Within DFT-HSE06, TaMoSe₂Te₂ in P3m1 is found to have a near-Fermi-level density of states (DOS, window half-width ≈ 0.4 eV) of 0.205 states/eV per atom and a spin polarization near the Fermi level of -28.37 %.